First-principles data

Formula  System  Theory  Remark  Result
an O vacancy with added N near the interface of SiO2 on Si(001) (model 3)  0.4 Å into the amorphous SiO2 from interface 1  HSE06  one site in one model; the defect moves or rebonds away from this site; its rebonding leaves an atom further out short of a bond; not checked against measurements  binding energy of N relative to a free N atom (positive if bound), charge state 0 before and after binding 6.22 eV; E$_b$ vs. free N atom (E$_F$ = E$_C$ of Si, positive if bound) 6.22 eV
an O vacancy with added N near the interface of amorphous Al2O3 on β-Ga2O3(-201)  0.7 Å into the amorphous Al2O3 from interface 2  r2SCAN  one site in one model; not checked against measurements  binding energy of N relative to a free N atom (positive if bound), charge state +1 before and after binding 3.41 eV; binding energy of N relative to a free N atom (positive if bound), charge state 0 before and after binding 5.36 eV; binding energy (positive if bound) relative to a free N atom (Fermi level at the CBM of β-Ga2O3) 6.81 eV
an O vacancy with added N near the interface of Al2O3 on As-terminated In0.5Ga0.5As(001)  1.0 Å into the amorphous Al2O3 from interface 1, the upper As-terminated (001) face of In0.5Ga0.5As against Al2O3  HISS  one site in one model; includes a wider rearrangement of the stack; not checked against measurements  binding energy of N relative to a free N atom (positive if bound), charge state 0 before and after binding 5.01 eV; binding energy with respect to free atomic nitrogen (positive if favorable) for a Fermi level at the In$_{0.5}$Ga$_{0.5}$As valence band edge 5.63 eV; N binding energy relative to the gas-phase atom (positive when bound, E$_F$ midway between the VBM and CBM of In$_{0.5}$Ga$_{0.5}$As) 6.05 eV; E$_{bind}$(N) (isolated-atom reference, exothermic positive, E$_F$ = E$_{CBM}$ of In$_{0.5}$Ga$_{0.5}$As) 6.46 eV
an O vacancy with added N near the interface of amorphous SiO2 on monolayer MoS2  1.8 Å into the amorphous SiO2 from interface 1  HISS  one site in one model; not checked against measurements  binding energy of N relative to a free N atom (positive if bound), charge state 0 before and after binding 5.32 eV; binding energy (positive if bound) relative to a free N atom, Fermi level at mid-gap of monolayer MoS$_2$ 5.32 eV; E$_b$ (>0 bound, free N atom reference) with E$_F$ at the CBM of ML MoS$_2$ 6.19 eV